We ran PET-OMAD-S (machine-learned potential) on a (11-20)-oriented surface of rhombohedral HgZnSeTe (R3m) (film thickness 8.5 Å) and found that its surface energy is 0.1 J/m2.
When hexagonal tantalum chromium nitride (TaCrN2) (P-6) is calculated with r2SCAN, the density of states within about 0.4 eV of the Fermi level is 0.292 states/eV per atom, the spin polarisation near the Fermi level is 51.45 % and the largest spin moment on one atom is 1.855 μB.
We ran PBE on tin replacing zirconium (site 1 of 2) in rhombohedral ordered Hf0.2Zr0.8N (R-3m) (doped with 8.33% tin) and found that its density of states within about 0.4 eV of the Fermi level is 0.302 states/eV per atom.
When Sn3Ge4Si3 (Cm) is calculated with PBE, the volume is 26 Å³/atom.
When a neutral vacant indium site (12-fold site) in tetragonal intermetallic AuIn4 (I4/mmm) (In-rich limit, 25-atom supercell) is calculated with SevenNet-0 (machine-learned potential), the defect formation energy is 0.1 eV.
We ran PET-OMAD-S (machine-learned potential) on I substituting for S (4-fold site) in KCu4S3 (P4/mmm) (1 in 12) and found that its substitution energy is 0.1 eV.
We ran PBE on titanium replacing aluminum in rhombohedral magnesium scandium aluminum oxide (MgScAlO4) (R3m) ((0001) biaxial strain ε∥ = +0.5% (ordered-cell indexing), 1 of 4 sublattice sites) and found that its largest spin moment on one atom is 0.792 μB.
We ran rev-vdW-DF2 on a (100) slab of zirconium oxide (ca. 7 Å thick, outermost oxygen exchanged for sulfur) and found that its work function is 4.6 eV.
When a (100)-oriented surface of rutile titania (film thickness 13.9 Å) is calculated with r2SCAN, the electron affinity is 5.4 eV. When TiO2 (rutile, P42/mnm) is measured, the electron affinity is 4 eV (single crystal, derived from Au barrier height, assuming effective mass 9 m0, Au Schottky barrier).
We ran r²SCAN+D4 on monoclinic InGa3Te2SeS (Cm) and found that its mean electron mass is 0.17 m_e.
We ran PBEsol on a neutral vacant sodium site in orthorhombic intermetallic Na4Pd3AuPb4 (C222) (pure-element reservoirs, 24-atom supercell) and found that its defect formation energy is 0.7 eV.
When rhombohedral In2NAs (R3m) is calculated with PBEsol, the volume is 21 Å³/atom.
When a (110)-oriented surface of BC8 germanium (4.9 Å slab, dangling bonds saturated with H) is calculated with LDA, the ionization energy is 5.0 eV.
We ran SevenNet-l3i5 (machine-learned potential) on a (010)-oriented surface of orthorhombic tantalum(V) oxide (Cmmm) (film thickness 13.0 Å) and found that its surface energy is 0.7 J/m2.
We ran PBEsol on monoclinic sodium silver indium sulfide (NaAgIn2S4) (C2) and found that its volume is 25 Å³/atom.
We ran PBE on the (010) surface of Nb2V2CN3 (Cm) (4.6 Å film) and found that its calculated band gap is 0.0 eV.
When monoclinic intermetallic Pt3Ag2 (C2/m) is calculated with PBEsol, the bulk modulus is 206 GPa.
When a (11-20)-oriented surface of trigonal barium calcium gallium phosphide (BaCaGa4P4) (P-3m1) (film thickness 7.9 Å) is calculated with r2SCAN, the electron affinity is 3.1 eV.
When bismuth replacing tin in tetragonal tin silicide (SnSi5) (I-4m2) (1 in every 5 substituted) is calculated with AM05 (remark: doubtful: it includes the strain energy of another functional's geometry), the substitution energy is 1.0 eV.
When a (11-20)-oriented surface of rhombohedral In5P2AsSb2 (R3m) (film thickness 6.5 Å) is calculated with r2SCAN, the electron affinity is 4.4 eV.
We ran PBE on a (001)-oriented surface of rock-salt indium monotelluride (film thickness 9.4 Å) and found that its density of states within about 0.2 eV of the Fermi level is 0.438 states/eV per atom.
When a (110)-oriented surface of tetragonal ordered Sc0.5Al0.5N (P4/mmm) (film thickness 8.7 Å) is calculated with r2SCAN, the calculated band gap is 1.9 eV.
We ran WC on monoclinic zinc cadmium mercury sulfide (Zn3Cd2HgS6) (Pm) (remark: doubtful: it includes the strain energy of another functional's geometry) and found that its energy of formation is -0.6 eV/atom.
We ran r2SCAN on tin replacing gallium (site 1 of 3) in orthorhombic ordered Ta1.5Nb1.5Ga2 (Amm2) (doped with 25% tin) and found that its density of states within about 0.4 eV of the Fermi level is 0.349 states/eV per atom.